Computed values

1. glassy GeO2, reaction Ge-O + H2O → Ge-OH + H-O of one molecule with one Ge-O bond, one site selected for a low-lying transition state and product, d(Ge–O) = 1.77 Å, ∠Ge–O–Ge = 114°, attacked Ge with 4 O neighbors, leaving O with 2 Ge: r2SCAN on r2SCAN+rVV10 geometries (remark: barely checked against measurements; a learned potential made the glass; probably about 0.2 eV too low, to judge by coupled cluster on molecules) relative TS energy ΔETS (w.r.t. the gas-phase reactant and guest-free glass) 0.11 eV, reaction barrier measured from the molecule's most stable state beside the bond 0.54 eV